| Compound | Functional | Remark | Binding energy (positive if they attract) (between neutral defects) [eV] |
|---|---|---|---|
| a vacancy of Mo beside O on Te's site in free-standing monolayer 2H-MoTe2 | HSE | not checked against measurements | 0.28 |
| O on B's site beside O on N's site in free-standing monolayer h-BN | r²SCAN+rVV10 | the same atoms are lower as another defect; depends on the cell's size; not checked against measurements | 5.86 |
| Sn_Mo–H_ad defect pair in a free-standing trigonal-prismatic (2H) MoS2 monolayer | rev-vdW-DF2 | not checked against measurements | 1.63 |
| Zn on In's site beside a vacancy of Se in free-standing monolayer InSe | r²SCAN+rVV10 | not checked against measurements | 0.39 |